Formula	Symmetry	System	Method	Remark	Result	experimental value
Cl-covered Si(001)-2×1, strained by +1.5% in its plane	-	reaction C (second layer) + Si (top layer) → C (top layer) + Si (second layer) (direct exchange between the top two layers; the two bonded atoms swap places directly, with no adatom or vacancy to help), 2.44 nm² cell	r2SCAN+rVV10	not checked against measurements	reaction energy 1.26 eV	-
ZrO<sub>2</sub> (polar orthorhombic Pca2₁) doped with Y on 6.25% of the cation sublattice and charge-balanced by vacancies on 1.56% of O sites	-	(001) film at +1% biaxial strain, one quasi-random Zr30Y2O63 cell	DFT-r2SCAN	not checked against measurements	lattice constant a 5.349 Å; lattice constant b 5.138 Å; lattice constant c 5.096 Å	-
C in place of O near the interface of amorphous SiO<sub>2</sub> atop amorphous InGaZnO<sub>4</sub> in model 2	-	4.0 Å into the amorphous InGaZnO4 from interface 1	HISS	one site in one model; the glass itself may hold the carrier; includes a wider rearrangement of the stack; an unsure charge correction; the same calculation in HSE06 missed its lab check	transition level above valence band of amorphous InGaZnO4 (+4/-2) 3.21 eV	-
single Sc atom on freestanding monolayer h-BN with one B vacancy	-	where it lands	r2SCAN+rVV10	-	Bader charge of Sc 1.83 e; Hirshfeld moment of Sc 0.00 μB; net spin moment 0 μB; shortest Sc-N distance 1.95 Å	-
isolated neutral Sr–Tc atom pair	-	lowest electronic state found, relative to the separate atoms	scalar-relativistic LDA	not checked against measurements	interaction energy (2.2 Å apart) -1.753 eV; interaction energy (2.4 Å apart) -1.923 eV	-
dissociative ionization of gaseous VO<sub>2</sub>Br into VO<sub>2</sub> + Br⁺ + 2 e⁻ by electron impact	-	-	PBE0-D3(BJ)//ωB97X-D3(BJ)	not checked against measurements	thermochemical threshold energy at 0 K 15.30 eV	-
polar Pca2₁ phase of ZrO<sub>2</sub> with 12.5 cat.% Sc and F on 6.25% of anion sites	-	stress-free, one quasi-random Zr28Sc4O60F4 cell, uniform polarization reversal with oxygen crossing the cation planes, through Pbcm	r2SCAN+rVV10	this method missed its lab check; real films switch at far lower fields	intrinsic coercive field from the path's steepest slope (forward) 12.8 MV/cm; intrinsic coercive field from the path's steepest slope (backward) 12.8 MV/cm	-
amorphous-phase InGaZnO<sub>4</sub>	-	Ga atom (bonded to 4 O; 2.96 Å from the defect) at interstitial H (charge -1; as H on metal; nearest metals Zn at 1.6 Å, In at 1.9 Å, Zn at 2.6 Å, Ga at 3.0 Å and In at 3.3 Å)	DFT-r2SCAN	not checked against measurements; a learned potential made the glass; usually not the lowest form at this charge; without the cell's charged background, about 0.2 eV higher per unit of positive charge; with the core hole its sign may differ	initial-state Ga 1s binding-energy shift (relative to its element's mean in the defect-free film) 0.00 eV; initial-state Ga 1s binding-energy shift (relative to the same atom without the defect) -0.14 eV	-
MoP	P-6m2	free-standing 0.83 nm diameter [2-1-10] nanowire, 12 atoms per repeat, as Mo6P6, 300 K, current along the wire	RPBE on rescaled r2SCAN geometries	not checked against measurements; functionals differ widely on its moments	ballistic conductance 4.16 G₀; ballistic conductance per cross-sectional area 0.596 ×10¹⁵ S/m²; ratio to the bulk's ballistic conductance per area 0.986; ratio to the bulk's conductivity (at the same constant relaxation time) 0.567; share of the ballistic conductance in the majority spin channel 57 %	-
RuSi	Pm-3m	interstitial O, most stable site, O next to 2 Si	DFT-r2SCAN	-	Bader charge of O -1.63 e; Bader volume of O 9.3 Å³	-
product complex of the gas-phase reaction Hf(CH3)2Cp2 + SiF(OSiH3)3 → Hf(CH3)Cp2F + Si(CH3)(OSiH3)3	-	singlet; second reactant: a molecular model of a fluoride; surface modeled: silica	ωB97X-D3(BJ)	-	Si-C distance (bond that the reaction forms) 1.84 Å; Si-C Mayer bond order (bond that the reaction forms) 1.21	-
Ga1 N1	-	Ga-site Ca	r2SCAN with HSE06 band edges + a polaron self-interaction correction	may be too deep; the host's gap may be too narrow; this method missed its lab check	transition level above valence band (0/-1) 0.74 eV; transition level below conduction band (0/-1) 2.48 eV	Ga1 N1 (P63mc): defect level above the valence band 169 meV (for Ca, acceptor)
reaction Al(Me-amd)(CH3)2* → Al(Me-amd)(CH3)* + CH3* on Rh(111)	-	Me-amd: N,N'-dimethylacetamidinate	harmonic transition-state theory on RPBE//rev-vdW-DF2	-	log10 of the forward rate constant in s⁻¹ (200 °C) 8.6; log10 of the forward rate constant in s⁻¹ (300 °C) 9.3; log10 of the forward rate constant in s⁻¹ (400 °C) 9.8; log10 of the backward rate constant in s⁻¹ (300 °C, per site at unit coverages) 7.1; log10 of the reaction probability per collision from the gas (300 °C) -11.5	-
zinc-blende AlAs	F-43m	O on As's site	DD-RSH-CAM	a charge may not be stable; this method missed its lab check	transition level above valence band (+1/0) 1.43 eV; transition level below conduction band (+1/0) 0.81 eV; transition level above valence band (0/-1) 1.47 eV; transition level below conduction band (0/-1) 0.76 eV	-
transition state of the gas-phase reaction MoO2Br2 + C6H5OH → MoO(OC6H5)(OH)Br2	-	singlet path; second reactant: a molecular model of a phenolic hydroxyl; surface modeled: an oxidised carbon mask, or a resist	ωB97X-D3(BJ)	-	H-O distance (breaking bond) 1.26 Å; H-O Mayer bond order (breaking bond) 0.37; Mo-O distance (forming bond) 2.14 Å; Mo-O Mayer bond order (forming bond) 0.53; H-O distance (forming bond) 1.17 Å; H-O Mayer bond order (forming bond) 0.53	-
PSG with a cation fraction P/(P + Si) of 1/9 (model Si<sub>32</sub>P<sub>4</sub>O<sub>74</sub>)	-	one H2O molecule, at one cell's lowest site, centred 2.16 Å from the nearest atom of the undisturbed glass, closest contact H to O 1.70 Å	rev-vdW-DF2 on r2SCAN+rVV10 geometries	not checked against measurements; the glass is a bond-switching model	solution energy (from the free gas, negative if bound) -0.52 eV	-
(110) facet of CoAl, Al/Co-terminated, with adsorbed NH	-	0.91 nm² cell	RPBE//rev-vdW-DF2	not checked against measurements; the surface itself rearranges; may be far too high, as forms that rebuild the surface were set aside	mean formation energy per adsorbate (15.4 per nm², against NH3(g) and H2(g)) 0.99 eV	-
gaseous Rh(CO)2⁺	-	singlet, cation of: dicarbonylrhodium	r2SCAN-D4//ωB97X-D3(BJ)	a ground state's spin is unsure	electronic energy of the triplet relative to the singlet 0.20 eV	-
abstraction SiH<sub>2</sub>Cl<sub>2</sub>(g) + NH<sub>2</sub>(g) → SiHCl<sub>2</sub>(g) + NH<sub>3</sub>(g)	-	-	PW6B95-D3(BJ)//ωB97X-D3(BJ)	the same calculation in ωB97M-V missed its lab check on activation energies	activation enthalpy at 298 K (from separated reactants, doublet path) 5.7 kJ/mol	-
alpha-quartz SiO2	P3221	vacancy of O next to a vacancy of Si, net spin 0 μB at charge +2 and 1 μB at charge +1, in a metastable form at charge +2	DFT-HSE06	a lower electronic state was found; it has rearranged away from the named sites; one charge is never the lowest (negative U); an unsure charge correction	mass-weighted displacement ΔQ between the charge states (+2/+1) 18.95 amu^½ Å; largest displacement of an atom between the charge states (+2/+1) 1.36 Å	-
the gas-phase ion-pair formation e⁻ + Ta(NtBu)(NEtMe) → Ta(NtBu)⁻ + NEtMe⁺ (rearranged) + e⁻	-	-	r2SCAN-D4//ωB97X-D3(BJ)	not checked against measurements	thermochemical threshold energy at 0 K 8.48 eV	-
gas-phase ion-pair formation e⁻ + SiCl2(NMe3) → SiCl(NMe3)⁺ + Cl⁻ + e⁻	-	-	B2GP-PLYP-D3(BJ)//ωB97X-D3(BJ)	not checked against measurements	thermochemical threshold energy at 0 K 6.66 eV	-
gaseous WH2F	-	name: fluorodihydridotungsten	ωB97M-V//ωB97X-D3(BJ)	not checked against measurements	vertical ionization energy 8.71 eV; adiabatic ionization energy 8.51 eV; vertical electron affinity 0.54 eV; adiabatic electron affinity 1.00 eV; anion vertical detachment energy 1.69 eV	-
gaseous SiF2(NMe2)	-	name: (dimethylamido)difluorosilicon	binary-encounter-Bethe (BEB) theory on Hartree-Fock orbitals with an ωB97M-V threshold	not checked against measurements	peak total electron-impact ionization cross section 11.4 Å²; electron energy at the peak of the ionization cross section 88 eV	-
polar orthorhombic (Pca21) Hf0.5Zr0.5O2 with Mg on 3.12% of the cation sites and compensating vacancies on 1.56% of the O sites	-	(001) film at +2% biaxial strain, one quasi-random Zr16Hf15MgO63 cell, uniform polarization reversal with the polar and spacer layers swapping roles	DFT-PBEsol	not checked against measurements	switching barrier 15.7 meV per formula unit; energy of the reversed state relative to the start, with the dopants left in place 11.4 meV per formula unit; spontaneous polarization (half the charge switched along c) 43.4 μC/cm²	-
aqueous conversion of [MoO2(H2PO4)(OH)(H2O)2] (distorted octahedral, singlet, ligand bound by 1 phosphoryl O, protonated at phosphoryl O ×2) to [MoO2(H2PO4)(OH)(H2O)] (trigonal bipyramidal, singlet, ligand bound by 1 phosphoryl O, protonated at phosphoryl O ×2)	-	balanced by liquid water; ligand, in any protonation state: phosphate	LC-ωPBE-D3(BJ)/SMD//B3LYP-D4 with no outer waters	not checked against measurements	standard Gibbs energy change at 25 °C -1.0 kJ/mol	-
gas-phase dissociative electron attachment e⁻ + ZnMe(CH2tBu) → ZnMe + CH2tBu⁻	-	-	B2GP-PLYP-D3(BJ)//ωB97X-D3(BJ)	not checked against measurements	thermochemical threshold energy at 0 K 2.95 eV	-
the reaction Mo((CH3)3CN)2(N(CH3)2)2* → Mo((CH3)3CN)2(CH3NCH2)(N(CH3)2)* + H* on Mo(321)	-	-	harmonic transition-state theory on RPBE//rev-vdW-DF2	only an estimate, as no saddle converged; further bonds break past the saddle	log10 of the forward rate constant in s⁻¹ (200 °C) 4.1; log10 of the forward rate constant in s⁻¹ (300 °C) 5.5; log10 of the forward rate constant in s⁻¹ (400 °C) 6.6; log10 of the backward rate constant in s⁻¹ (300 °C, per site at unit coverages) -4.0; log10 of the reaction probability per collision from the gas (300 °C) -10.7	-
gas-phase reaction Al(dmap)Cl2 → AlCl2 + dmap	-	dmap: 1-dimethylamino-2-propoxide	CCSD(T)//PBE0-D3(BJ)	not checked against measurements	reaction enthalpy at 298 K 618.1 kJ/mol	-
amorphous mixed oxide of indium, gallium and zinc in the atomic proportions 1:1:2	-	Zn atom (neighbours O at 1.87, 1.89 and 1.90 Å; nearest metal Zn at 2.70 Å; 2.41 Å from the defect) at an O vacancy (charge +2; the missing O was bonded to 1 In, 1 Ga and 2 Zn; nearest metals Zn at 2.4 Å, In at 2.4 Å, Zn at 2.6 Å, Ga at 2.8 Å and Ga at 3.6 Å)	HSE06 ΔSCF on r2SCAN geometries	not checked against measurements; a learned potential made the glass; includes a lasting rearrangement of the glass; without the cell's charged background, about 0.2 eV higher per unit of positive charge	core-level Zn 2p binding-energy shift (relative to its element's mean in the defect-free film) 1.00 eV	-
Ba3 Ge16 Rh4	#139	r2SCAN structure	LAK	-	ballistic conductance per area (across the (001) plane) 0.256 ×10¹⁵ S/m²; ballistic conductance per area (across the (100) plane) 0.383 ×10¹⁵ S/m²; ballistic conductance per area (across the (110) plane) 0.379 ×10¹⁵ S/m²; ballistic conductance per area (across the (101) plane) 0.376 ×10¹⁵ S/m²; ballistic conductance per area (across the (111) plane) 0.376 ×10¹⁵ S/m²	-
surface-bound Zn(C<sub>2</sub>H<sub>5</sub>)(hfacac) on Ru(0001)	-	hfac: hexafluoroacetylacetonate	detailed balance with unit sticking on optB88-vdW//rev-vdW-DF2	the same calculation in rev-vdW-DF2 missed its lab check on binding energies	log10 of the desorption rate constant in s⁻¹ (200 °C) -12.0; log10 of the desorption rate constant in s⁻¹ (300 °C) -6.5; log10 of the desorption rate constant in s⁻¹ (400 °C) -2.6	-